Computed values

Calculations on the tetragonal (P42/nmc) phase of Hf0.5Zr0.5O2 doped with Mn on 6.25% of cation sites, with 3.12% of the O sites vacant for charge compensation (fully relaxed, single Hf15Zr15Mn2O62 SQS) with r²SCAN+rVV10 yield a CN_eff(Mn) of 5.2, an average bond distance of Mn to its bonded neighbors of 2.130 Å, a CN_eff(Hf) of 6.5, an average bond distance of Hf to its bonded neighbors of 2.130 Å, a CN_eff(Zr) of 6.8 and an average bond distance of Zr to its bonded neighbors of 2.157 Å.

With r²SCAN+rVV10, we obtain for Mn-doped m-HfO2 (P21/c), 3.12 cat% Mn, with 1.56% compensating O vacancies (fully relaxed, single Hf31MnO63 SQS) a CN_eff(Mn) of 5.7, an average bond distance of Mn to its bonded neighbors of 2.163 Å, a CN_eff(Hf) of 6.7, an average bond distance of Hf to its bonded neighbors of 2.123 Å, a CN_eff(O) of 3.4 and an average bond distance of O to its bonded neighbors of 2.125 Å.